DFT results

DFT (PBEsol) run on AuAlS2 (P2/c) finished: bulk modulus = 85 GPa
DFT (PBEsol) run on MgAgInGa (Cm) finished: bulk modulus = 59 GPa
BEEF-vdW run on ScAlWO6 (P-31c) finished: bulk modulus = 166 GPa
EAM (force field) run on Co4Pd5 (I4/mmm) finished: bulk modulus = 197 GPa
DFT (PBEsol) run on BaPdZnGa (R3m) finished: bulk modulus = 55 GPa
Stillinger-Weber (force field) run on Zn4SeTe3 (P3m1) finished: bulk modulus = 64 GPa
PET-OMat-S+D3(BJ) (machine-learned potential) run on ScSb2O4Cl (P4/mmm) finished: bulk modulus = 87 GPa
DFT (PBEsol) run on NbFeP (F-43m) finished: bulk modulus = 230 GPa
DFT (r2SCAN) run on cubic Ca2Sn (Fm-3m) finished: bulk modulus = 33 GPa
DFT (PBEsol) run on Al5N2P3 (R3m) finished: bulk modulus = 107 GPa
DFT (PBEsol) run on NaO2Cl (Cmcm) finished: bulk modulus = 20 GPa
DFT (PBEsol) run on HfAg2 (P6/mmm) finished: bulk modulus = 131 GPa
DFT (PBEsol) run on Co2PtNi (I4/mmm) finished: bulk modulus = 243 GPa
DFT (PBEsol) run on CsSbCl6 (R-3) finished: bulk modulus = 8 GPa
HSE03 run on MgMnCo2 (P4/mmm) (remark: doubtful: it relaxed to a cell whose proportions differ from the given one's by over 8%) finished: bulk modulus = 67 GPa
DFT (PBEsol) run on stannite Ag2ZnSnS4 finished: bulk modulus = 66 GPa
PET-OMat-S (machine-learned potential) run on CaMgLa2 (Pmm2) finished: bulk modulus = 23 GPa
EAM (force field) run on ZrAu6Al (P4/mmm) (remark: doubtful: it relaxed to a cell whose proportions differ from the given one's by over 8%) finished: bulk modulus = 125 GPa
Hartree-Fock run on LiFeTi2O6 (R3) (remark: not the ground state) finished: bulk modulus = 185 GPa
SevenNet-0 (machine-learned potential) run on Nb3Mo3Ge2Si (P-62m) finished: bulk modulus = 165 GPa
BLYP run on BaPtGa (P-6m2) finished: bulk modulus = 49 GPa
PET-OMat-S (machine-learned potential) run on CoPdSi (F-43m) finished: bulk modulus = 168 GPa
GFN1-xTB (tight binding) run on Ga6NP4As (P3m1) finished: bulk modulus = 68 GPa
PET-OMAD-S (machine-learned potential) run on GaAl5P6 (C222) finished: bulk modulus = 82 GPa